r²SCAN gives Cu2AgGa8 (C2/m) a real dielectric function ε1(633 nm) of -28 and an imaginary part of the dielectric constant at a wavelength of 633 nm of 29.
r²SCAN gives AgPtMg4 (C2/m, no. 12) a real dielectric function ε1(633 nm) of -12 and an imaginary part of the dielectric constant at a wavelength of 633 nm of 18.